Calculated properties

## orthorhombic Cr2Rh3Zn (Pmmm)
r²SCAN results
minimum chromium–rhodium bond distance d_min: 2.62 Å
minimum rhodium–zinc bond distance d_min: 2.64 Å

## monoclinic La6Ru2Ag (C2/m)
r²SCAN results
minimum lanthanum–ruthenium bond distance d_min: 2.42 Å
minimum lanthanum–silver bond distance d_min: 3.08 Å

## orthorhombic Mg14VSn (Amm2)
r²SCAN results
minimum Mg–Mg interatomic distance: 3.06 Å
minimum magnesium–vanadium bond distance d_min: 3.08 Å
minimum vanadium–tin bond distance d_min: 3.11 Å

## triclinic Li2PbPuCl8 (P-1)
r2SCAN+U results
minimum lithium–chlorine bond distance d_min: 2.34 Å
minimum plutonium–chlorine bond distance d_min: 2.58 Å
minimum lead–chlorine bond distance d_min: 2.84 Å

## MgH2P2O7 (C2/c)
r²SCAN results
minimum hydrogen–oxygen bond distance d_min: 1.01 Å
minimum phosphorus–oxygen bond distance d_min: 1.48 Å
minimum magnesium–oxygen bond distance d_min: 1.98 Å

## orthorhombic Cs2HgCl (Cmcm)
r2SCAN+rVV10 results
minimum Hg–Hg interatomic distance: 2.98 Å
minimum cesium–chlorine bond distance d_min: 3.40 Å

## tetragonal CaMg8Cu4 (I4/mmm)
r²SCAN results
minimum Cu–Cu interatomic distance: 2.69 Å
minimum magnesium–copper bond distance d_min: 2.75 Å
minimum calcium–magnesium bond distance d_min: 3.25 Å

## tetragonal Pd9Ge2Bi (P4/mmm)
r²SCAN results
minimum Pd–Pd interatomic distance: 2.73 Å
minimum palladium–germanium bond distance d_min: 2.74 Å
minimum palladium–bismuth bond distance d_min: 2.82 Å

## Ni2Cu3Al3 (P-1)
r²SCAN results
minimum nickel–aluminum bond distance d_min: 2.41 Å
minimum nickel–copper bond distance d_min: 2.49 Å
minimum copper–aluminum bond distance d_min: 2.50 Å

## trigonal Rb3Hg2ZnF9 (P-3m1)
r²SCAN results
minimum zinc–fluorine bond distance d_min: 2.02 Å
minimum mercury–fluorine bond distance d_min: 2.27 Å
minimum rubidium–fluorine bond distance d_min: 3.08 Å

## orthorhombic Pt2InGe (Pmmn)
r²SCAN results
minimum platinum–germanium bond distance d_min: 2.54 Å
minimum platinum–indium bond distance d_min: 2.79 Å

## rhombohedral KGdTeSe (R3m)
r2SCAN+rVV10 results
minimum gadolinium–selenium bond distance d_min: 2.93 Å
minimum gadolinium–tellurium bond distance d_min: 3.10 Å
minimum potassium–selenium bond distance d_min: 3.32 Å

## ScInS2 (P63/mmc)
r²SCAN results
minimum scandium–sulfur bond distance d_min: 2.59 Å
minimum indium–sulfur bond distance d_min: 3.14 Å

## Cs2Sr2PuO6 (C2/m)
r²SCAN results
minimum plutonium–oxygen bond distance d_min: 2.08 Å
minimum strontium–oxygen bond distance d_min: 2.50 Å
minimum cesium–oxygen bond distance d_min: 3.02 Å

## ZrMoSi (Pnma)
r²SCAN results
minimum molybdenum–silicon bond distance d_min: 2.52 Å
minimum zirconium–silicon bond distance d_min: 2.75 Å

## monoclinic Zr2GaSb (P21/m)
r²SCAN results
minimum zirconium–gallium bond distance d_min: 2.71 Å
minimum gallium–antimony bond distance d_min: 2.79 Å